Computed values

hybrid DFT (HSE06) run on spinel CdGa2O4 (Fd-3m, no. 227) finished: V/N = 11.4 Å3/atom
DFT (PBEsol) run on Sc2Zr3Si3 (P63/mcm) finished: V/N = 18.6 Å3/atom
HSE06+D3 run on Bi4GeTe6S (P-3m1) finished: V/N = 29.9 Å3/atom
r2SCAN+rVV10 run on orthorhombic Cs2SiP2 (Ibam, no. 72) finished: static dielectric constant ε_0 = 9.2
DFT (PBEsol) run on Y3AsS2 (P-3m1), wavelength: 633, thickness: 200 finished: minimum plasma frequency over polarization directions = 4.65 eV, E_p,mid/E_p,max of the three principal plasma energies = 1, R(633 nm) = 19 %, negative of the ratio of the real to the imaginary part of the permittivity at 633 nm = 0.00, L* = 53, a* value = -1
r2SCAN+rVV10 run on tetragonal ordered MnSe0.25S0.75 (P4/mmm, no. 123) finished: density = 4.63 g/cm^3, energy above the convex hull of competing phases = 29 meV/atom, atomisation energy per atom = 4.25 eV/atom
the Wannier-Mott model (on r2SCAN's masses and permittivity) run on orthorhombic LiB6 (Cmmm, no. 65) finished: exciton Bohr radius (Wannier-Mott model) = 14.2 angstrom, exciton binding energy in the hydrogenic Wannier model = 0.063 eV
DFT (r2SCAN) run on tetragonal KNa2Mg2Sb4 (P4/nmm, no. 129) finished: net spin moment = 0.00 μB per atom
r2SCAN+rVV10 run on monoclinic NbS3 (P2_1/m, no. 11) finished: V/N = 18.6 Å3/atom
r2SCAN+rVV10 run on tetragonal Cu3In3Se4Br4 (P-4, no. 81) finished: conduction-band density of states effective mass = 0.15 m_e, lightest principal electron mass = 0.14 m_e, electron effective mass in the heaviest direction = 0.22 m_e, vertical energy gap from the conduction band edge to the next band up = 1.39 eV, hole DOS mass = 3.81 m_e, m_h* along the lightest direction = 0.88 m_e
DFT (r2SCAN) run on orthorhombic Li2Si2O5 (Ccc2, no. 37) finished: density = 2.45 g/cm^3, energy above the convex hull of competing phases = -2 meV/atom, atomisation energy per atom = 5.80 eV/atom; vs experiment: density = 2.454 g/cm³ (orthorhombic)
DFT (r2SCAN) run on beta-Ca2SiO4 (P21/c) finished: density = 3.33 g/cm^3, energy above the convex hull of competing phases = 14 meV/atom, atomisation energy per atom = 6.20 eV/atom; vs experiment: density = 3.27 g/cm³ (β, 298 K)
DFT (r2SCAN) run on hexagonal YAlGe (P-6m2, no. 187) finished: calculated electronic band gap = 0.00 eV
r2SCAN+rVV10 run on TaNbNF7 (Ima2) finished: density = 4.92 g/cm^3, energy above the convex hull of competing phases = 38 meV/atom, atomisation energy per atom = 5.65 eV/atom
a calculation of effective masses (r2SCAN on HSE06+D3's structure, without spin-orbit coupling) run on orthorhombic SbSeBr (Pnma, no. 62) finished: m_h* along the lightest direction = 0.46 m_e, hole effective mass in the heaviest direction = 1.11 m_e, splitting between the top two valence bands at the VBM = 0.54 eV, smallest vertical gap to the next band up among states near the conduction band edge = 0.00 eV, smallest energy separation to the next band among states near the valence band maximum = 0.42 eV, limited electron density-of-states effective mass (r2SCAN) = 0.97 m_e
r2SCAN+rVV10 run on Zr2NCl2 (P-3m1) finished: V/N = 17.9 Å3/atom
DFT (r2SCAN) run on orthorhombic K2P3 (Fmmm, no. 69) finished: ΔH_f = -0.57 eV/atom
r2SCAN+rVV10 run on orthorhombic CsGe2SiP3 (Pmc2_1, no. 26) (remark: without LO-TO splitting) finished: highest-frequency Γ mode without LO–TO splitting = 513 cm-1
r2SCAN+rVV10 run on orthorhombic LuAl (Cmcm, no. 63) finished: ΔH_f = -0.42 eV/atom
an independent-particle absorption spectrum (r2SCAN, shifted to HSE06's gap) run on Ba3Ti3O6(BO3)2 (P31m) finished: refractive-index anisotropy at 589 nm = 0.102, 589 nm refractive index = 2.06, calculated absorption onset relative to the band gap = 0.45 eV
DFT (r2SCAN) run on rhombohedral Y3Pt4 (R-3, no. 148) finished: V/N = 20.5 Å3/atom
G₀W₀@HSE06 run on monoclinic In3AlSe5S (Pm, no. 6), start: HSE06 finished: smallest direct quasiparticle gap from G0W0 on top of HSE06 = 1.83 eV, smallest vertical gap relative to the band gap E_g, both from HSE06-based G₀W₀ = 0.05 eV
hybrid DFT (HSE06) run on monoclinic Rb2Tl3InCr6O24 (C2/m, no. 12) finished: calculated electronic band gap = 2.86 eV
crystal optics for second-harmonic generation (r2SCAN's bands, shifted to HSE06's gap) run on rhombohedral NaBiTi2O6 (R3, no. 146), wavelength: 1064 finished: spatial walk-off in the optimum phase-matching direction for SHG of 1064 nm light = 5.3 degrees, refractive-index anisotropy at 1064 nm = 0.194, short-wavelength phase-matching limit of the SHG output = 372 nm
rev-vdW-DF2 run on tetragonal CsICl4 (I4/mcm, no. 140) finished: density = 2.98 g/cm^3, energy above the convex hull of competing phases = 33 meV/atom; vs experiment: CsICl4 (phase not stated): density = 3.374 g/cm³
r2SCAN+rVV10 run on trigonal Mg(N3)2 (P-3m1, no. 164) finished: minimum optical vibrational frequency = -46 cm-1, maximum zone-center phonon frequency with LO-TO splitting = 2289 cm-1
r2SCAN+rVV10 run on monoclinic SrCaIBr3 (P2_1, no. 4) finished: largest squared coupling factor of the longitudinal thickness mode = 0.1 %, maximum longitudinal piezoelectric coefficient d_33 = 2.2 pC/N, piezoelectric coefficient e_33 along the direction of its maximum = 0.07 C m⁻², largest transverse piezoelectric stress coefficient e31,f of a film clamped in plane = 0.09 C m⁻², maximum longitudinal piezoelectric voltage coefficient = 32.7 mV m/N, (e31,f²/ε)_max = 0.1 GPa
a learned potential, on a structure that the potential relaxed and DFT didn't run on W2Re4OsSiB2 (P4/mbm) finished: mean atomic volume of the structure optimised with a machine-learned potential and not with DFT = 12.62 Å3/atom, ΔE_f with both energy and relaxation from an ML potential instead of DFT = -0.169 eV/atom, energy relative to competing phases from a machine-learning potential, on a geometry optimized with the potential but not with DFT = 64 meV/atom
DFT (r2SCAN) run on tetragonal DyIrSi3 (I4mm, no. 107) finished: ΔH_f = -0.83 eV/atom
DFT (r2SCAN) run on orthorhombic K2ZnOS (Ima2, no. 46) finished: V/N = 21.5 Å3/atom
vdW-DF3-opt2 run on Hg2PO3F (P1) finished: calculated electronic band gap = 2.04 eV
r2SCAN+rVV10 run on cubic KTlCl2 (Fm-3m, no. 225) finished: V/N = 26.8 Å3/atom